Computed values

C11b Hf₂Cu (001) surface, 22.0 Å film
functional: r2SCAN
mean density of states in a window of roughly ±0.2 eV centred on E_F: 1.040 states/eV per atom

Nb₂C, film with its surfaces parallel to the (10-10) planes, about 11 Å thick, with W for the outermost Nb
functional: PBE
mean density of states in a window of roughly ±0.2 eV centred on E_F: 0.613 states/eV per atom

TaWO₄ in Cmmm, #65
functional: LDA
mean density of states in a window of roughly ±0.2 eV centred on E_F: 0.431 states/eV per atom

Ta₃Ga₂ (100) surface in P4/mbm, #127, 6.9 Å film
functional: PBEsol
mean density of states in a window of roughly ±0.2 eV centred on E_F: 0.778 states/eV per atom